Simulation summary

1. Ga$_{3}$In$_{3}$NPSb$_{4}$ (space group Pmm2, No. 25): SOGGA (remark: doubtful: the cell and its end members may not have kept one structure) energy of mixing from In6NPSb4 and Ga6NPSb4 in the Pmm2 structure 30.11 meV/atom